With DFT (LDA), we obtain for PtNi2Ga (I-4m2, tetragonal) a formation energy from the elements of -0.4 eV per atom.

With DFT-HSE06, we obtain for MgRhZnGa (F-43m) a formation energy from the elements of -0.4 eV per atom.

Calculations on Na3NbS2Se2 (Fmm2, orthorhombic) with DFT-HSE06 yield an average volume per atom of 25 Å³ per atom.

With DFT-PBEsol, we obtain for Fe3PtN (Pm-3m, cubic) an average volume per atom of 11 Å³ per atom.

With PET-OMat-S (machine-learned potential), we obtain for AcTlSe2 (R-3m, rhombohedral) a formation energy from the elements of -1.4 eV per atom.

With DFT-r2SCAN, we obtain for NaAgNb6O16 (C2) a highest Γ-point phonon frequency of the simulation cell of 891.9 cm^-1 and an alloy formation enthalpy from the C2/c parent compounds AgNb3O8 and NaNb3O8 of 0.774 meV/atom.

With DFT-r2SCAN, we obtain for CsNaMg2P2 (P4mm) a mean κ_lat (T = 300 K) of 1.995 W m⁻¹ K⁻¹, a lattice thermal conductivity perpendicular to the c axis at room temperature of 2.600 W m⁻¹ K⁻¹, a c-axis κ_lat at room temperature of 0.785 W m⁻¹ K⁻¹ and an average lattice thermal conductivity of the isotopically pure crystal at room temperature of 2.008 W m⁻¹ K⁻¹.

Calculations on HfPtSe3Te (P3m1) (+1.5% biaxial strain in the (0001) plane, other dimensions held) with rVV10 yield a calculated electronic band gap of 0.0 eV.